## cubic AlN (aluminum nitride) (F$\bar{4}$3m), (110) surface plane, thickness t = 6.2 Å
r²SCAN results
electron affinity: 2.90 eV
experiment: AlN (P63mc): electron affinity = 1.9 eV

## tetragonal Pt-Cu-Al compound Pt$_{2}$CuAl$_{6}$(100) (I4/mmm), thickness t = 8.3 Å
r²SCAN results
electron work function: 4.53 eV

## trigonal LaScTe$_{3}$ (lanthanum scandium telluride) (P3m1), 2D form, number of layers: 3
PBE+D3(BJ) results
energy of cleavage: 0.41 J/m2

## rutile TiO$_{2}$(100), thickness t = 4.6 Å
optB86b-vdW results
remark: doubtful: it includes the strain energy of another functional's geometry
surface energy γ: 0.99 J/m2
experiment: TiO2 (rutile, P42/mnm): mean surface energy = 2.2 J/m² (surface enthalpy)